When orthorhombic Bi2CdBa2 in #36 is calculated with r2SCAN+rVV10, the magnetization M is 0.00 μ_B/atom.
We ran r2SCAN on orthorhombic In2Ba2Se5 in #61 and found that its magnetization M is 0.00 μ_B/atom.
We ran r2SCAN+U on Sc3VO6 in R-3 (remark: the magnetic order is undecided) and found that its magnetization M is 0.00 μ_B/atom.
When Fe (Im-3m) is measured, the saturation moment per atom is 2.22 μB (bulk). We ran r2SCAN on bcc elemental iron in #229 and found that its magnetization M is 2.65 μ_B/atom.
We ran r2SCAN+rVV10 on monoclinic MgP2 in #12 and found that its magnetization M is 0.00 μ_B/atom.
When rock-salt barium monotelluride is calculated with r2SCAN+rVV10, the magnetization M is 0.00 μ_B/atom.
When triclinic NiNa3O3 in #2 is calculated with r2SCAN, the magnetization M is 0.00 μ_B/atom.
When rhombohedral Rh2O3 (dirhodium trioxide) in #167 is calculated with r2SCAN, the magnetization M is 0.00 μ_B/atom.
We ran r2SCANh on orthorhombic MoZrO5 in #62 and found that its magnetization M is 0.00 μ_B/atom.
When hexagonal Fe2Mn3Si3 in #193 is calculated with r2SCAN, the magnetization M is 1.61 μ_B/atom.
We ran r2SCAN+U on cubic NiMg6O8 in #225 and found that its magnetization M is 0.00 μ_B/atom.
We ran r2SCAN on CaSn5O11 in Cmcm and found that its magnetization M is 0.00 μ_B/atom.
We ran r2SCAN on monoclinic TaLaN3 in #14 and found that its magnetization M is 0.00 μ_B/atom.
When tetragonal Pt6MnZr in #123 is calculated with r2SCAN, the magnetization M is 0.62 μ_B/atom.
We ran r2SCAN on orthorhombic Cd5Li2O5 in #38 and found that its magnetization M is 0.00 μ_B/atom.
We ran optB86b-vdW on MoPd4 in R-3m and found that its magnetization M is 0.00 μ_B/atom.